Calculated properties

| formula | system | theory | shortest Pb–F bond length, q = +2 [Å] | displacement of Pb from the lattice site in charge state +2 [Å] | shortest Pb–F bond length, q = +1 [Å] | displacement of Pb from the lattice site in charge state +1 [Å] | shortest Pb–F bond length, q = 0 [Å] | displacement of Pb from the lattice site in charge state 0 [Å] |
|---|---|---|---|---|---|---|---|---|
| rutile magnesium fluoride | Pb at the Mg position | DFT-HSE06 | 2.04 | 0.00 | 2.17 | 0.02 | 2.28 | 0.21 |